Computed values

Q: What does PET-MAD-S 1.6 (machine-learned potential) give for Sn3ZnSeTe3 (Amm2)?
A: The Debye characteristic temperature from elastic data is 169.0 K.

Task: estimate the DFT-PBEsol result for tetragonal Ti2Pt (I4/mmm, tetragonal).
Answer: Debye characteristic temperature from elastic data 369.8 K